formula	space group	system	method	remark	calculated band gap in the photodiode [eV]
rock-salt BaSe	Fm-3m	wavelength: 355, thickness: 2000, diameter: 80, bias: 5, gap: HSE06, bands: semilocal, electron mobility: 42, hole mobility: 22, shift: 0.59	HSE06, with r2SCAN's spin-orbit correction and a shift set by hand	with an input set by hand	3.26